Simulation summary

Fe10TiY in No. 47 was studied in DFT (r2SCAN), where its cell volume per atom equals 14 Å³/atom.